DFT results

crystal	case	theory	remark	onset energy of the oxygen K-edge NEXAFS spectrum at the 0.25 Mb level [eV]	O K-edge XAS intensity-weighted average energy (IWAE, 528–548 eV) [eV]	X-ray absorption peak energy E_p (O K edge, 1st of 3 peaks) [eV]	hν at the 2nd of 3 O K-edge absorption maxima [eV]	hν at O K-edge XAS peak 3 of 3 [eV]
amorphous mixed oxide of indium, gallium and zinc in the atomic proportions 3:1:2	O atom (neighbours Zn at 1.92 Å (which has 5 O), In at 2.07 Å (5 O), In at 2.10 Å (6 O)), defect-free, quenched sample 1, 1 eV broadening, energy scale calibrated to ZnO's measured peak	r2SCAN with half a core hole	such values missed their lab check; a learned potential made the glass	531.14	538.73	532.9	536.9	544.8